Calculated properties

r2SCAN predicts that an Nb atom dissolved interstitially in amorphous Ru$_{50}$Zr$_{50}$ (relaxation started from the biggest holes in the network, averaged over sites) (remark: a learned potential made the glass) has a Bader charge of Nb (at the easiest hop's saddle) of 0.27 e, a Bader volume of Nb (at the easiest hop's saddle) of 18.9 Å³, a magnetic moment of Nb (at the easiest hop's saddle) of 0 μB and a distance from Nb to its nearest atom (at the easiest hop's saddle) of 2.40 Å.
r2SCAN predicts that Nb migration by the interstitial mechanism in TiSi2 (Fddd) (axes a < b < c) has a Bader charge of Nb (in the lowest state) of 0.87 e and a shortest Nb-Ti distance (in the lowest state) of 3.19 Å.
r2SCAN predicts that the N$_{S}$–Nb$_{W}$ center in 2H-WS$_2$ (P6$_3$/mmc, hexagonal) (2H polytype, at the measured lattice, charge 0, atom: Nb with 1 N at 2.03 Å and 5 S at 2.45 to 2.48 Å, part of the defect) has a Bader charge of Nb (ground state) of 1.74 e.